Simulation summary

Zr₆CSb [No. 148] was studied in hybrid DFT (HSE06), where its density of states within about 0.2 eV of the Fermi energy equals 0.326 states/eV per atom. Within hybrid DFT (HSE06), Y2SeO6 [I-42m] (on the lattice of Y2SO6) is found to have a calculated lowest direct band-gap energy E_dir of 6.158 eV. Within GW (G0W0@r²SCAN), Ba₂SrWS₆ [No. 12] is found to have a calculated lowest direct band-gap energy E_dir of 1.304 eV. Ga5As2Sb3 [I-4m2] (+2.4% uniaxial strain along [110]) was studied in evGW0@r²SCAN, where its calculated energy band gap equals 0.82 eV.